With vdW-DF2, we obtain for arsenic at the sulfur position (As_S) (site 8 of 8) in hafnium zirconium titanium sulfide (Hf2ZrTiS8) (P1, No. 1) (1-in-16 replacement) (remark: doubtful: it includes the strain energy of another functional's geometry) a substitution energy E_sub of 3.00 eV.